ScYO3 (space group R3c)
functional: GGA-PBEsol
remark: doubtful
me*: 1.08 m_0

ordered Sc0.5In0.25Al0.25N (space group P3m1)
functional: GGA-PBE
me*: 0.25 m_0

LiNbO2 (space group P63/mmc), (11-20) in-plane biaxial strain of -1%
functional: optB88-vdW
me*: 1.46 m_0

Lu4O3Se3 (space group Cm)
functional: GGA-PBE
me*: 0.62 m_0

ordered Sn0.5Ge2.5N4 (space group R-3m), uniaxial [1-100] strain of +2%, laterally clamped
functional: GGA-PBE
me*: 0.13 m_0

alpha-Si3N4, uniaxial strain ∥ [0001]: -0.8%
functional: GFN1-xTB (tight binding)
me*: 0.86 m_0
lab value: Si3N4 (amorphous): electron mass = 0.5 m_e (film, approximate value)

ordered W0.5Mo0.5SSe (space group P3m1), (0001) in-plane biaxial strain of -2.4%
functional: optB88-vdW
remark: doubtful: the gap is so narrow that the bands may be inverted
me*: 0.72 m_0

PbFe2SnO6 (space group R3)
functional: PW91
me*: 0.99 m_0

Cd3MnTe4 (space group Pmm2), +4.5% biaxial strain in the (001) plane
functional: r2SCAN+rVV10
me*: 0.13 m_0

ordered Cs0.5Rb0.5Br (space group P4/mmm)
functional: GGA-PBEsol
me*: 0.32 m_0

Sc3Al2InN6 (space group P31m), on the lattice of Ga3Al2InN6
functional: GGA-PBEsol
me*: 0.36 m_0

monoclinic ZrO2 (space group P21/c), uniaxial strain ∥ [010]: -1.5%
functional: GGA-PBEsol
remark: doubtful
me*: 1.88 m_0

Li2HfWO6 (space group P4/m)
functional: GGA-PBEsol
remark: doubtful
me*: 0.64 m_0

As2SeS2, sheet, +2% biaxial strain in its plane
functional: GGA-PBE
me*: 1.19 m_0

ordered LuInAl0.5Ga0.5N3 (space group Pm)
functional: PW91
me*: 0.16 m_0

CdInAlO4 (space group R3m), under +6.75% shear between [11-20] and [0001]
functional: GGA-PBE
me*: 0.20 m_0

ZnSnO3 (space group R32)
functional: LDA
me*: 0.17 m_0

HfZr2O6 (space group C2), +2.4% uniaxial strain along [100], other dimensions held
functional: GGA-PBE
me*: 0.64 m_0

ordered GeS0.5Se0.5 (space group P21/m), +3.6% (001) biaxial strain, out-of-plane dimension fixed
functional: LDA
me*: 0.26 m_0

ordered Ge1.5Si1.5N4 (space group P-6), uniaxial strain ∥ [0001]: +1%
functional: PBE+D3(BJ)
me*: 0.40 m_0

NaSrIn3P4 (space group P-43m)
functional: PBE+D4
me*: 0.05 m_0

Sr2ScNbO6 (space group P4/mmm)
functional: GGA-PBEsol
remark: doubtful
me*: 0.42 m_0

Mg2ZnO3 (space group P-3m1), +3% uniaxial strain along [0001]
functional: GGA-PBE
me*: 0.29 m_0

MgZnSn2O6 (space group R3)
functional: LDA
me*: 0.25 m_0